DFT results

* Nb-Fe compound Nb2Fe (space group P4/mmm), double counting: fixed, bands: pbesol, kelvin: 600: PBEsol+DMFT at 600 K with a fixed double counting, paramagnetic paramagnetic DMFT band gap 0.0 eV, DFT+DMFT mass enhancement factor 1.79, DMFT electronic specific heat coefficient per formula unit 16.8 mJ/(mol K²), DMFT long-time local moment along one axis in the paramagnetic state, maximum over sites 0.89 Bohr magnetons, largest equal-time local moment ⟨m_z²⟩^(1/2) from dynamical mean-field theory (DMFT) 1.96 Bohr magnetons
* vanadium zinc carbide VZnC (space group P-3): DFT (r2SCAN) mass density 6.03 g/cm^3, E_hull (compound itself excluded from the hull) 85 meV atom⁻¹, atomization energy per atom 4.91 eV/atom, electronic density of states at the Fermi level N(E_F) 0.43 per eV per atom